DFT results

InGaZnO4 (amorphous, quench rate = 3 K/ps), In atom (with a share of the trapped electrons; neighbours O at 2.10, 2.19, 2.22 and 2.27 Å; nearest metal Ga at 2.71 Å; 1.64 Å from the defect) at an O vacancy holding one H (charge -1; as H on metal; the missing O was bonded to 1 In and 2 Ga; nearest metals Ga at 1.6 Å, In at 1.6 Å, Ga at 2.2 Å, In at 3.1 Å and Ga at 3.6 Å) by LAK ΔSCF on r²SCAN geometries (remark: not checked against measurements; a learned potential made the glass; metals trap two of the electrons, and in HSE06 such forms are almost never as stable as charge +1; without the cell's charged background, about 0.2 eV higher per unit of positive charge) → ΔEB(In 3d) with respect to the pristine-film In average -0.59 eV